Calculated properties

PET-MAD-S 1.6 (machine-learned potential) predicts that AgZrSe2 in P-3m1 has a shear modulus (VRH average) of 21.69 GPa, a Hill-averaged Young's modulus of 59.33 GPa, a C11 of 110.6 GPa, a C12 of 56.25 GPa, a C13 of 62.71 GPa and a C33 of 91.28 GPa.

HSE06 hybrid DFT predicts that PdMnSr4O6 in C2/m (remark: doubtful) has a shear modulus (VRH average) of 55.00 GPa, a Hill-averaged Young's modulus of 139.3 GPa, a maximum zone-centre vibrational frequency of the computational cell of 616.0 1/cm, a ν (Hill average) of 0.267, a polycrystalline longitudinal elastic wave velocity vl of 5.564 km s⁻¹ and a vt (polycrystal) of 3.138 km s⁻¹.

PET-OMAD-S (machine-learned potential) predicts that Ca3STe2 in P-3m1 has a shear modulus (VRH average) of 28.66 GPa, a Hill-averaged Young's modulus of 70.72 GPa, a C11 of 77.59 GPa, a C12 of 23.61 GPa, a C13 of 30.09 GPa and a C33 of 75.92 GPa.

PET-OMAD-S (machine-learned potential) gives Rh2Pt in Cmcm a shear modulus (VRH average) of 108.2 GPa, a Hill-averaged Young's modulus of 288.5 GPa, a ν (Hill average) of 0.333, a polycrystalline longitudinal elastic wave velocity vl of 5.216 km s⁻¹, a vt (polycrystal) of 2.612 km s⁻¹ and an elastic-constant Debye temperature TD of 362.0 K.

PET-OMat-S+D3(BJ) (machine-learned potential) gives AlRhTiMg in F-43m a shear modulus (VRH average) of 68.86 GPa, a Hill-averaged Young's modulus of 177.4 GPa, a C11 of 185.3 GPa, a C12 of 116.5 GPa, a C44 of 109.2 GPa and a ν (Hill average) of 0.288.

PET-OMAD-S (machine-learned potential) gives HgTiHf in P4/nmm a shear modulus (VRH average) of 23.12 GPa, a Hill-averaged Young's modulus of 64.74 GPa, a C11 of 118.0 GPa, a C12 of 115.6 GPa, a C13 of 88.03 GPa and a C33 of 152.1 GPa.

PET-OMAD-S (machine-learned potential) gives GaAlAsBi in P3m1 a shear modulus (VRH average) of 19.97 GPa, a Hill-averaged Young's modulus of 52.70 GPa, a C11 of 81.21 GPa, a C12 of 39.48 GPa, a C13 of 23.67 GPa and a C33 of 102.5 GPa.

DFT (PBEsol) predicts that BeCsAs in C2/m has a shear modulus (VRH average) of 13.36 GPa, a Hill-averaged Young's modulus of 34.09 GPa, a ν (Hill average) of 0.276, a polycrystalline longitudinal elastic wave velocity vl of 3.169 km s⁻¹ and a vt (polycrystal) of 1.764 km s⁻¹.

GFN1-xTB (tight binding) predicts that PbSi5C6 in P-4m2 has a shear modulus (VRH average) of 119.2 GPa, a Hill-averaged Young's modulus of 294.6 GPa, a C11 of 382.6 GPa, a C12 of 53.18 GPa and a C13 of 127.8 GPa.

rVV10 predicts that ZnSnSe2 in Pmmn has a shear modulus (VRH average) of 13.82 GPa, a Hill-averaged Young's modulus of 35.82 GPa and a ν (Hill average) of 0.296.

DFT (PBEsol) predicts that Bi2ZnCaBa in Cmc21 has a shear modulus (VRH average) of 20.63 GPa, a Hill-averaged Young's modulus of 51.73 GPa, a ν (Hill average) of 0.254, a polycrystalline longitudinal elastic wave velocity vl of 3.019 km s⁻¹, a vt (polycrystal) of 1.735 km s⁻¹ and an elastic-constant Debye temperature TD of 180.7 K.

PET-OMat-S (machine-learned potential) predicts that VY2AsO8 in I-4m2 has a shear modulus (VRH average) of 50.97 GPa, a Hill-averaged Young's modulus of 134.4 GPa, a maximum zone-centre vibrational frequency of the computational cell of 865.5 1/cm, an energy of mixing ΔE_mix (reference states: YVO4 and YAsO4, both in space group I41/amd) of -0.900 meV per atom, a ν (Hill average) of 0.319 and a polycrystalline longitudinal elastic wave velocity vl of 6.614 km s⁻¹.

PET-OMat-S (machine-learned potential) gives ordered Rb0.5K1.5NaAs in P3m1 a shear modulus (VRH average) of 8.62 GPa, a Hill-averaged Young's modulus of 21.41 GPa, a C11 of 30.10 GPa, a C12 of 10.80 GPa, a C13 of 7.92 GPa and a C33 of 16.76 GPa.

PET-OMat-S+D3(BJ) (machine-learned potential) gives PtYLiSi in F-43m a shear modulus (VRH average) of 42.40 GPa, a Hill-averaged Young's modulus of 113.8 GPa, a C11 of 178.9 GPa, a C12 of 89.84 GPa, a C44 of 41.03 GPa and a ν (Hill average) of 0.341.

PET-OMat-S (machine-learned potential) predicts that Ga5AuTe8 in P-42m has a shear modulus (VRH average) of 15.51 GPa, a Hill-averaged Young's modulus of 39.19 GPa, a C11 of 41.02 GPa, a C12 of 23.16 GPa, a C13 of 19.01 GPa and a C33 of 43.95 GPa.

Stillinger-Weber (force field) gives Hg6Se4TeS in Cm a shear modulus (VRH average) of 18.29 GPa, a Hill-averaged Young's modulus of 49.10 GPa, a maximum zone-centre vibrational frequency of the computational cell of 329.3 1/cm, an energy of mixing ΔE_mix (reference states: Hg3Se2Te and Hg3Se2S, both in space group P3m1) of 0.532 meV per atom, a ν (Hill average) of 0.342 and a polycrystalline longitudinal elastic wave velocity vl of 3.055 km s⁻¹.